Calculated properties

Q: What does HSE06 hybrid DFT give for YRuIrSi2 [I-4m2] (remark: doubtful: it includes the strain energy of another functional's geometry)?
A: The E_f is -1.22 eV/atom.

Task: estimate the r2SCAN meta-GGA result for AlNbO4 [I-4m2].
Answer: E_f -3.07 eV/atom

Task: estimate the HSE06+D3(BJ) result for Ag2HOCl [P4mm, #99].
Answer: E_f -0.50 eV/atom

Q: What does MACE-MPA-0 (machine-learned potential) give for ZnMnSe2 [R-3m, #166] (remark: not the ground state)?
A: The E_f is -0.43 eV/atom.

Q: What does GAM give for In4PtPd3 [Pm, #6] (remark: doubtful: it includes the strain energy of another functional's geometry)?
A: The E_f is -0.44 eV/atom.

Q: What does DFT (PBEsol) give for ZnRuHf2 [Fm-3m, #225]?
A: The E_f is -0.37 eV/atom.

Q: What does DFT (PBEsol) give for Ti2SSeTe2 [Imm2]?
A: The E_f is -0.85 eV/atom.

Q: What does r2SCAN+D3(BJ) give for SnLiCsBr6 [P312, #149]?
A: The E_f is -1.46 eV/atom.

Q: What does r2SCAN meta-GGA give for Al3Ga4Sb7 [R3m, #160]?
A: The E_f is -0.25 eV/atom.

Task: estimate the DFT (PBEsol) result for GdLaON [P2/m].
Answer: E_f -2.31 eV/atom

Task: estimate the DFT-LDA result for GaGeSb [P-3m1, #164].
Answer: E_f -0.01 eV/atom

Task: estimate the optB88-vdW result for Ta3N [P-6m2, #187].
Answer: E_f -0.57 eV/atom

Q: What does r2SCAN+D4 give for Al4PAs2Sb [R3m, #160]?
A: The E_f is -0.50 eV/atom.

Q: What does r2SCAN meta-GGA give for Al3GaAs3Sb [R3m, #160]?
A: The E_f is -0.47 eV/atom.

Q: What does SCAN+rVV10 give for WSc3O [Pm-3m, #221]?
A: The E_f is -1.16 eV/atom.

Q: What does DFT (PBEsol) give for CdHg2Zn2Se5 [I-4m2]?
A: The E_f is -0.45 eV/atom.

Task: estimate the r2SCAN meta-GGA result for SnPd2Ca [R-3m, #166].
Answer: E_f -0.73 eV/atom

Q: What does PET-OMat-S (machine-learned potential) give for KCs2BP2 [I4/mmm]?
A: The E_f is -0.24 eV/atom.

Q: What does HSE06 hybrid DFT give for NbZrS3Te [P3m1, #156] (remark: doubtful: it includes the strain energy of another functional's geometry)?
A: The E_f is -1.16 eV/atom.

Q: What does r2SCAN+D3(BJ) give for Bi3Mg4K [R-3m, #166]?
A: The E_f is -0.44 eV/atom.

Q: What does DFT (PBEsol) give for CdScKF6 [P312, #149]?
A: The E_f is -3.12 eV/atom.

Task: estimate the r2SCAN meta-GGA result for NbHfCa2Sb4 [P2/m, #10].
Answer: E_f -0.71 eV/atom

Q: What does r2SCAN meta-GGA give for RuTi2Zr2 [R-3m, #166]?
A: The E_f is -0.35 eV/atom.

Task: estimate the optB88-vdW result for Mg4SnS5 [Immm].
Answer: E_f -1.45 eV/atom

Task: estimate the MACE-MPA-0 (machine-learned potential) result for MoRu2 [C2/c].
Answer: E_f 0.01 eV/atom

Task: estimate the DFT-LDA result for ZrTiC [Pmmn] (remark: doubtful: it includes the strain energy of another functional's geometry).
Answer: E_f -0.64 eV/atom

Q: What does WC give for GeGa2O4 [Ama2, #40] (remark: doubtful: it includes the strain energy of another functional's geometry)?
A: The E_f is -1.55 eV/atom.

Q: What does AM05 give for Zn2Pt3V [P4/mmm, #123]?
A: The E_f is -0.57 eV/atom.

Task: estimate the HSE06 hybrid DFT result for AlCuTa2 [I4/mmm, #139].
Answer: E_f -0.11 eV/atom

Task: estimate the r2SCAN meta-GGA result for ZnPdLa2O6 [R-3, #148].
Answer: E_f -2.42 eV/atom

Task: estimate the PET-MAD-S 1.6 (machine-learned potential) result for Pb3S2Se [P-3m1].
Answer: E_f -0.70 eV/atom

Task: estimate the r2SCAN+SOC result for AgZrMg [P4/nmm, #129].
Answer: E_f -0.14 eV/atom